Task: estimate the HSE06 ΔSCF on r²SCAN geometries result for a S–C defect pair (S_P–C_P) in ZB InP (charge 0, atom: C with 4 In at 2.21 to 2.24 Å, part of the defect) (remark: such values missed their lab check; one k-point can split like atoms by about 0.3 eV).
Answer: C 1s core-level binding energy shift relative to substitutional C on the P site in charge state -1 0.31 eV

Task: estimate the r2SCAN result for TiO2 in I41/amd (anatase structure, in shear on (010) along [100], other stresses relaxed) (remark: not checked against measurements; in r2SCAN an instability sets in before the peak).
Answer: engineering shear strain γ at the ideal shear strength 38.5 %

Task: estimate the HSE06 result for As replacing Al (As_Al) in alpha-Al2O3 in No. 167 (net spin moment: 1 μB for charge +1, 0 μB for charge 0) (remark: one charge is never the lowest (negative U); such barriers missed their lab check, and real ones can be far lower).
Answer: classical e⁻ capture barrier (CCD curve crossing, q_initial = +1) 1.33 eV, Marcus barrier for electron capture in charge state +1 1.66 eV, classical barrier for hole capture at charge state 0 (configuration-coordinate diagram) 0.98 eV and Marcus-theory energy barrier to hole capture, initial charge 0 0.62 eV

Task: estimate the binary-encounter-Bethe (BEB) theory on G0W0 levels//ωB97X-D3(BJ) result for gaseous Ta(NEtMe) (name: (ethylmethylamido)tantalum) (remark: not checked against measurements).
Answer: total electron impact ionisation cross-section at 50 eV 18.9 Å², total electron impact ionisation cross-section at 70 eV 19.2 Å², total electron impact ionisation cross-section at 100 eV 18.1 Å², total electron impact ionisation cross-section at 200 eV 13.8 Å², total electron impact ionisation cross-section at 500 eV 7.94 Å² and total electron impact ionisation cross-section at 1000 eV 4.77 Å²

Q: What does r2SCAN give for aluminum-doped cubic-phase ZnS (F-43m) (Al on 1.56% of Zn sites, 4.0×10²⁰ Al atoms per cm³) (without spin-orbit coupling, periodic arrangement of neutral dopant atoms, undoped bulk r2SCAN cell dimensions) (remark: not checked against measurements)?
A: The impurity potential seen by electrons 0.81 eV from E_C at a crystal momentum transfer of 0.51 Å⁻¹ (rms matrix element × V_cell) is 73 eV Å³.

Q: What does TASK give for a Si dangling bond (backed by three Si, a centre of the Pb family) with N in place of the Si near the interface of SiO2 layer on Si0.75Ge0.25(110) strained to match silicon in-plane (Si0.75Ge0.25 side of interface 1, d = 1.0 Å) (remark: one site in one model; shallow levels aren't counted)?
A: The sole stable charge state within the Si0.75Ge0.25 band gap is 0.00 e.

Task: estimate the rev-vdW-DF2 result for an ordered monolayer of the aminosilane C12H29NSi (O-H* + R-SiMe2(NMe2) → O-SiMe2R* + HNMe2, R = octyl) on 4H-SiC(0001), with one OH on each top Si atom (surface density 2.04 molecules per nm², 1 in each cell) (remark: this kind of calculation missed its lab check; on the hexagonally stacked one of this polytype's two terraces).
Answer: z_max(molecules) − z_max(uncoated surface), excluding H atoms 7.0 angstrom

Task: estimate the HSE06 result for Cl on O's site next to interstitial F in monoclinic ZrO2 in P21/c (charge +1, spin 1/2, on the O site with 3 Zr at a mean 2.09 Å, about C1 symmetry, nucleus: Cl with 1 O at 2.21 Å, 4 Zr at 2.47 to 2.92 Å and 1 F at 2.49 Å, part of the defect, 2.21 Å from the atom with the most spin) (remark: this charge is never the stable one).
Answer: quadrupolar coupling constant C_Q of chlorine-35 -26.9 MHz, quadrupolar asymmetry parameter η_Q 0.53, spin-up minus spin-down electron count in the atom's Voronoi cell 0.242 electrons, atomic s spin population ρ_s (PAW sphere) 0.013 electrons, l = 1 component of the spin population in the atom's PAW sphere 0.197 electrons and d-orbital spin population in the atom's PAW sphere 0.005 electrons

Task: estimate the r²SCAN on HSE06 geometries result for a Ti–Sn defect pair (Ti_Hf–Sn_Hf) in monoclinic HfO2 (spin-1/2 center with charge -1 and roughly C1 symmetry).
Answer: total hafnium spin population 0.03 electrons, total oxygen spin population 0.08 electrons, total tin spin population 0.01 electrons and total titanium spin population 0.88 electrons

Q: What does DD-r²SCAN give for Ca on Ga's site next to Si on Ga's site in wurtzite GaN in P63mc (in its lowest form at each charge) (remark: not checked against measurements)?
A: The relaxation volume for q = +1, E_F at the VBM is 5.9 Å3, the Ω_rel for q = +1 with E_F at the conduction-band minimum is 11.9 Å3, the biaxial strain coefficient of the formation energy ((001) plane, tensile strain positive) in charge state +1, Fermi energy at the valence-band maximum is -195 meV/%, the lowest slope of formation energy vs. tensile strain among defect orientations, uniaxial stress along [100], charge +1, Fermi level at the valence band maximum is -95 meV/% and the formation energy change per unit tensile strain under [100] uniaxial stress, highest value over orientations, q = +1, E_F at the valence band maximum is -49 meV/%.

Task: estimate the HSE06 result for Al on Sn's site in free-standing monolayer SnS (puckered) (remark: such values missed their lab check).
Answer: trap level E_t − E_v (+1/0) 1.47 eV, trap depth E_c − E_t (+1/0) 0.77 eV, vacuum-aligned ε(+1/0) -3.74 eV, trap level E_t − E_v (0/-1) 1.69 eV, trap depth E_c − E_t (0/-1) 0.54 eV and vacuum-aligned ε(0/-1) -3.52 eV

Task: estimate the r²SCAN+rVV10 on rescaled rev-vdW-DF2 geometries result for N at a subsurface interstitial site of FM Co(0001) (N coverage 10.5 atoms/nm² (5 per cell), most weakly bound atom at its most stable site 2.15–4.3 Å below the surface, the rest staying adsorbed) (remark: the same calculation in rev-vdW-DF2 missed its lab check on pure metals).
Answer: E_rel with respect to N_ads -0.12 eV

Q: What does r²SCAN+rVV10 give for Zn-Hf co-doped h-BN-like Al0.75Sc0.25N (2.08% Zn, 2.08% Hf of cation sites), constrained to be planar (cell and ions relaxed to zero stress, single Al34Sc12HfZnN48 SQS cell)?
A: The cell volume per cation is 21.47 Å3 and the c-to-a ratio is 1.258.

Task: estimate the r2SCAN result for Br on O's site in bixbyite In2O3 in Ia-3 (net spin 0 μB at charge +3 and 1 μB at charge +2) (remark: one charge would lose its carrier to a band).
Answer: configuration coordinate displacement ΔQ for the +3/+2 transition 5.77 amu^½ Å and maximum atomic displacement between charge states +3 and +2 0.36 angstrom

Task: estimate the HSE06 on r²SCAN geometries result for an O atom (bonded to 3 In and 1 Zn; 2.49 Å from the defect) at an O vacancy with one H 4.2 Å away (charge -1; as H on metal; the missing O was bonded to 1 In and 2 Ga; the metals nearest to the vacant site are Zn at 1.7 Å, In at 1.8 Å, In at 2.3 Å, In at 2.4 Å and Ga at 3.5 Å) in a-InGaZnO (In:Ga:Zn = 4:1:1) (remark: such values missed their lab check; a learned potential made the glass; metals trap two of the electrons, and in HSE06 such forms are almost never as stable as charge +1).
Answer: ¹⁷O QCC (C_Q) 1.84 MHz

Q: What does RPBE give for an fcc Cu bicrystal with substitutional Sc at its Σ5 (210)[001] symmetric tilt boundary (1 Sc atom per 0.14 nm² of GB, loaded normal to the GB at 0 K, lateral dimensions fixed, 30-site bicrystal, minimum width 3.6 Å, GB spacing 12 Å, strain relative to the clean bicrystal length, tension positive) (remark: not fully relaxed; a rearranged structure's, as it has already given way in part)?
A: The normal traction at 30% strain is 6.5 GPa.